[PBEsol] α-cristobalite SiO2(101) with a single-silanol density of 4.9 nm⁻², band of the rock of CH3 bonded to C (the 2nd highest in wavenumber of 5 such; 2 modes per cell) at the reacting site after the step O-HfCl3* + tBuOH → O-HfCl2(OtBu)* + HCl (earlier: HfCl4 binds at O-H and loses Cl as HCl), cell area 1.6 nm² (remark: not checked against measurements; the product may have lower forms): infrared intensity per cell for polarization perpendicular to the surface = 15 km/mol